ordered Sr0.5Ca0.5O2H (P2/m) was studied in r²SCAN, where its energy of formation equals -2.0 eV/atom.

Within r²SCAN, NbCo4P2 (P42/mnm) is found to have an energy of formation of -0.5 eV/atom.

Within r2SCAN+rVV10, TiNb3S6 (Pm) is found to have an energy of formation of -1.4 eV/atom.

Within r²SCAN, Cs6LiGa4NbS12 (C2) is found to have an energy of formation of -1.3 eV/atom.